First-principles data

| compound | space group | case | theory | ⁶⁹Ga nuclear quadrupole coupling eQV_zz/h [MHz] | Voronoi atomic spin population ρ [electrons] |
|---|---|---|---|---|---|
| wurtzite GaN | P63mc | Ag interstitial, charge +2, spin 1/2, about Cs symmetry, nucleus: Ga with 4 N at 1.90 to 2.01 Å and 1 Ag at 2.57 Å, 2.01 Å from the atom with the most spin, mean of 2 alike | PBEsol on HSE06 geometries | -27.2 | -0.001 |
| beta-Ga2O3 | - | Re at the Ga position, charge +1, spin 3/2, on the Ga site with 6 O at a mean 2.00 Å, about Cs symmetry, nucleus: Ga with 4 O at 1.83 to 1.86 Å, 3.39 Å from the atom with the most spin, mean of 2 alike | PBEsol on HSE06 geometries | 16.7 | 0.009 |